Q: What does harmonic transition-state theory on r2SCAN+rVV10//rev-vdW-DF2 give for RuCl₂(CO)₂* → RuCl₂(CO)* + CO* on Ru(0001) precovered with 5.9 Cl atoms/nm² (1.02 nm² cell) (remark: the same calculation in rev-vdW-DF2 missed its lab check on clean surfaces' barriers; an adsorbed state may be short-lived; the barrier may be too high, as the path starts above the reactants' lowest state; the saddle has no imaginary mode on a rigid slab; the barrier may be too low, as DFT didn't follow the whole path; an earlier saddle may be higher)?
A: The log10 of the site-normalized backward rate constant in s⁻¹ at unit coverages, 300 °C is -1.8.

Q: What does RPBE//rev-vdW-DF2 give for the WF₆ + SiCl₃ → WF₅ + SiCl₃F reaction with all species adsorbed on the Si-terminated (112) surface of the tetragonal phase of WSi₂ (remark: this method puts whole depositions too far uphill)?
A: The ΔrE for separately adsorbed species is 0.17 eV.

Q: What does transition-state theory on rev-vdW-DF2//r2SCAN+rVV10 give for the reaction MoCl5 → MoCl4* + Cl* at a full inhibitor layer of butanethiol (bound by BuSH → C4H9S* + H*; 0.8 per nm²) on bare amorphous HfO2 (1.19 nm² cell, gas at 10 Pa) (remark: not checked against measurements; from a constrained structure, not a true saddle; its electronic state is in doubt; one patch of a glass that a learned potential made; with estimated vibrations)?
A: The Arrhenius parameter Ea for the rate constant from the adsorbed state at 400 °C is 0.78 eV, the base-10 logarithm of the unimolecular rate constant from the adsorbed state in s⁻¹ at 400 °C is 7.4, the log10(k_−1/s⁻¹) for the reverse step at 400 °C is 5.5 and the log10 of the forward rate per site in s⁻¹ at 400 °C, ignoring the reverse reaction is 4.1.

Task: estimate the LAK on r2SCAN geometries result for an O vacancy (charge +1; the missing O was bonded to 1 In, 1 Ga and 1 Zn; nearest metals Ga at 1.6 Å, Zn at 1.8 Å, In at 2.0 Å, Zn at 3.4 Å and In at 3.4 Å) in a-InGaZnO₄ (cooling rate 3 K/ps) (remark: not checked against measurements; a learned potential made the glass; this form is never the stable one in HSE06).
Answer: standard deviation of the full EPR spectrum due to In, Ga and H hyperfine splittings 243.3 mT, standard deviation of the full EPR spectrum due to In, Ga and H hyperfine splittings excluding the largest-contributing nucleus 28.9 mT and spin participation ratio (as a fraction of a cell of about 170 atoms) 0.054

Task: estimate the r²SCAN result for bcc Mo.
Answer: unit cell dimension a 3.1508 angstrom
Measurements on it find a = 3.147 Å (powder, 298 K, X-ray diffraction).

Task: estimate the r2SCAN+rVV10 result for the reaction O-H* + O-Mg(C5H5)* → (O)2Mg* + CpH (later ligand exchange; following O-H* + MgCp2 → O-Mg(C5H5)* + CpH; the grafted Mg is bonded to one O and two OH of the surface) on hydroxylated MgO(111) with 13.1 μ-OH per nm² (0.91 nm² cell).
Answer: ΔE_ZPE of the reaction, with the products at infinite separation -0.01 eV

Task: estimate the r2SCAN+rVV10 result for the reaction OMe* + SiMe3(NMe2) → NMe2* + SiMe3(OMe) (SiMe3(NMe2) = (dimethylamino)trimethylsilane) on OCH₃-functionalized α-cristobalite SiO₂(101) (4.9 groups nm⁻²) (1.63 nm² cell) (remark: this method missed its lab check on barriers).
Answer: transition-state energy referenced to the reactants at infinite separation 1.23 eV

Task: estimate the HSE06 on r2SCAN+rVV10 geometries result for a substrate-free ZrO₂ film with a thickness of 7 cation layers, cut parallel to the (110) plane of the polar Pca21 crystal (polar axis c, bare) (remark: this method missed its lab check; the k-mesh can miss a band edge).
Answer: ionisation potential from the bulk valence band maximum at the higher-vacuum-level face 6.93 eV and ionisation energy from the bulk band edge (face with the lower vacuum level) 6.78 eV

Task: estimate the ωB97M-V//ωB97X-D3(BJ) result for gaseous ZrBr4 (name: zirconium tetrabromide) (remark: not checked against measurements).
Answer: adiabatic ionisation potential (AIP) 10.37 eV, EA_vert 1.46 eV, AEA 1.93 eV and vertical detachment energy of the anion 2.34 eV

Q: What does optB88-vdW//rev-vdW-DF2 give for c-CH₂CH₂CH₂CH₂CH₂CH₂CHCH/Rh(111) (remark: the same calculation in rev-vdW-DF2 missed its lab check)?
A: The adsorption energy, with more negative values meaning stronger binding is -1.72 eV and the formation energy referenced to gas-phase CH₄ and H₂ is 5.11 eV.

Q: What does PBE0-D3(BJ)/SMD//B3LYP-D4 give for F⁻-induced Si–C bond scission in SiF₃–CH₃ (low-k SiCOH cluster model) in aqueous solution (4 further explicit waters, etchant at 1 mol/L, an alternative to the lowest path found, associative path) (remark: this method missed its lab check; a structure keeps a stray imaginary mode)?
A: The Gibbs energy of activation at 25 °C taken as the largest increase from the reactants or any preceding minimum is 134.3 kJ/mol.

Task: estimate the PBEsol + Boltzmann transport with a constant mean free path result for Al₂RhLi (No. 225) (r2SCAN structure) (remark: not checked against measurements).
Answer: Δρ⊥/ρ0 (orbital, averaged over three axes, Bλ = 100 T·nm) 0.38 %, Δρ⊥/ρ0 (orbital, averaged over three axes, Bλ = 1000 T·nm) 15 %, ordinary (orbital) longitudinal magnetoresistance averaged over three axes at a field–mean-free-path product of 100 T nm 0.24 % and ordinary (orbital) longitudinal magnetoresistance averaged over three axes at a field–mean-free-path product of 1000 T nm 9.7 %